r2SCAN run on BiMgNi4 (space group F-43m) finished: states at the Fermi level = 0.86 per eV per atom
r2SCAN run on Mo11V (space group Immm) finished: states at the Fermi level = 0.50 per eV per atom
r2SCAN run on Ag2Al4Zn3 (space group P3m1) finished: states at the Fermi level = 0.29 per eV per atom
r2SCAN run on CGe2Ti2Y2 (space group I4/mmm) finished: states at the Fermi level = 0.36 per eV per atom
r2SCAN run on Ca4Pt7Ge6 (space group Im-3m) finished: states at the Fermi level = 0.40 per eV per atom
r2SCAN run on Co4GeNb9 (space group I4/mcm) finished: states at the Fermi level = 0.75 per eV per atom
r2SCAN run on AgAl5Ga2 (space group I4/mmm) finished: states at the Fermi level = 0.30 per eV per atom
r2SCAN run on LuPd2Si2 (space group I4/mmm) finished: states at the Fermi level = 0.42 per eV per atom
r2SCAN run on P3SZr2 (space group P4mm) finished: states at the Fermi level = 0.18 per eV per atom
r2SCAN run on Li4Sc3US8 (space group R-3m) finished: states at the Fermi level = 0.10 per eV per atom
r2SCAN run on CHfTeZr (space group R3m) finished: states at the Fermi level = 0.16 per eV per atom
r2SCAN run on ErGeSn (space group Cmcm) finished: states at the Fermi level = 0.39 per eV per atom
r2SCAN run on B6TaV4 (space group Cmmm) finished: states at the Fermi level = 0.32 per eV per atom
r2SCAN run on Hf2InW (space group P4/mmm) finished: states at the Fermi level = 0.46 per eV per atom
r2SCAN run on Ga2LaMg2Pd2 (space group R-3m) finished: states at the Fermi level = 0.50 per eV per atom
r2SCAN run on Ru3Sc2W (space group P-3m1) finished: states at the Fermi level = 0.22 per eV per atom